Simulation summary

formula, space group, case, functional, remark, result
YF3 bulk phase, Pnma, etch reaction YF3(s) + 2 HCl(g) → YFCl2(g) + 2 HF(g), RPBE//r2SCAN+rVV10, only r2SCAN+rVV10 has a lab check's verdict, overall reaction energy per atom removed 2.76 eV
a vacancy of S in free-standing monolayer MoS2 (2H) under 2% biaxial tension, -, -, r2SCAN+rVV10 with spin–orbit coupling, such values missed their lab check, transition level above valence band (0/-1) 1.23 eV; transition level below conduction band (0/-1) 0.06 eV; transition level relative to the vacuum level (0/-1) -4.78 eV
amorphous InGaZnO_x (In/Ga/Zn molar ratio 2/2/1), -, "14 Zn atoms, defect-free, melt-quenched sample 5", DFT-r2SCAN, such values missed their lab check; a learned potential made the glass, mean size of the quadrupole coupling C_Q of ⁶⁷Zn (over all) 17.0 MHz; mean size of the quadrupole coupling C_Q of ⁶⁷Zn (over the 12 bonded to 4 O) 17.8 MHz
conversion of TaNF3* + H* to TaNF2* + HF* on the N termination of ε-TaN(10-11), -, -, RPBE//rev-vdW-DF2, "freeing the products takes more than this barrier; probably too high; only an estimate, as no saddle converged; a reactant or product has no intact minimum", activation barrier from the separately adsorbed reactants 2.50 eV
amorphous Si3N4 with 4.3 NH2 and 4.3 NH per 100 Å² of surface, -, "reaction [C5H9O2]* + HfCl4 → Cl* + [C5H9O2]HfCl3 at a full inhibitor layer of pivalic acid (bound by tBuCOOH + NH2* → C5H9O2* + NH3; 3.4 per nm²), 1.16 nm² periodic slab, gas held at 10 Pa", transition-state theory on optB88-vdW//r2SCAN+rVV10, "not checked against measurements; from a constrained structure, not a true saddle; its edge-sharing tetrahedra may be unusually reactive; one patch of a glass that a learned potential made; the final products' energy is unknown; the slab has a lower form; with estimated vibrations", "log10 of the net rate per site in s⁻¹, ignoring competing reactions (150 °C) -40.9; log10 of the net rate per site in s⁻¹, ignoring competing reactions (250 °C) -33.4; log10 of the net rate per site in s⁻¹, ignoring competing reactions (350 °C) -28.3"
"hydroxylated wurtzite ZnO(10-10), with 3.0 terminal OH, 3.0 bridging OH and 3.0 H2O per nm²", -, "reaction O-H* + Hf(NEtMe)4 → O-Hf(NEtMe)3* + HNEtMe (first ligand exchange), 1.34 nm² supercell", r2SCAN+rVV10, -, H-N distance at the transition state (a bond that the reaction forms) 1.38 Å; Hf-O distance at the transition state (a bond that the reaction forms) 2.23 Å; O-H distance at the transition state (a bond that the reaction breaks) 1.15 Å; Hf-N distance at the transition state (a bond that the reaction breaks) 2.18 Å; lower bound on the transition state's imaginary frequency 410 cm-1
reaction NbO2Cl(g) + e⁻ → NbO2⁺(g) + Cl⁻(g) + e⁻, -, -, ωB97M-V//ωB97X-D3(BJ), not checked against measurements, thermochemical threshold energy at 0 K 8.95 eV
wurtzite AlN co-doped with Mg (16.7% of cation sites) and Zr (16.7% of cation sites), -, "(0001) growth plane, 0% biaxial strain, disorder represented by a single quasi-random Al32Mg8Zr8N48 supercell", r2SCAN+rVV10, -, density 3.709 g/cm³; effective polar phonon frequency (perpendicular to c) 600 cm-1; effective polar phonon frequency (along c) 489 cm-1
bare non-crystalline InGaZnO4, -, surface In atom (bonded to 4 O; 1.1 Å below the surface's top heavy atom), PBEsol ΔSCF on r2SCAN+rVV10 geometries, "its lab check passed, but had no case like this; one small patch, and a learned potential made the glass; its calibration, in a metal, may not carry over", "core-level In 3d5/2 binding energy (from the vacuum level, calibrated to one measured line) 450.14 eV"
cyclo[C(CH2)CHCHCHCH]_ad + O_ad → cyclo[C(CH)CHCHCHCH]_ad + OH_ad on the (111) surface of Rh, -, -, harmonic transition-state theory on r2SCAN+rVV10//rev-vdW-DF2, the same calculation in rev-vdW-DF2 missed its lab check on barriers; the slab's lower magnetic state isn't used, "log10 of the forward rate constant in s⁻¹ (200 °C, per site at unit coverages) -4.1; log10 of the forward rate constant in s⁻¹ (300 °C, per site at unit coverages) -1.1; log10 of the forward rate constant in s⁻¹ (400 °C, per site at unit coverages) 1.0; log10 of the backward rate constant in s⁻¹ (300 °C, per site at unit coverages) 4.5"
SiHF* dissociation to SiH* + F* on Si-terminated IrSi(011) (cell axes ordered b < a < c), -, -, harmonic transition-state theory on rev-vdW-DF2, this method missed its lab check on barriers, "log10 of the forward rate constant in s⁻¹ (200 °C) 8.4; log10 of the forward rate constant in s⁻¹ (300 °C) 9.1; log10 of the forward rate constant in s⁻¹ (400 °C) 9.6; log10 of the backward rate constant in s⁻¹ (300 °C, per site at unit coverages) 9.2"
Ga-Zn-O in the amorphous phase (Ga:Zn at. ratio 5:1), -, "O vacancy holding two H (charge +1; as two H on metals; the missing O was bonded to 2 Ga and 2 Zn; nearest metals Ga at 2.0 Å, Zn at 2.0 Å, Zn at 2.3 Å, Ga at 2.4 Å and Ga at 3.3 Å)", DFT-r2SCAN, not checked against measurements; a learned potential made the glass; this form is never the stable one in HSE06, "standard deviation of the whole ESR pattern from In, Ga and H hyperfine splittings 15.9 mT; standard deviation of the whole ESR pattern from In, Ga and H hyperfine splittings (without the nucleus that adds most) 6.6 mT; participation ratio of the spin (as a share of a cell of about 170 atoms) 0.037"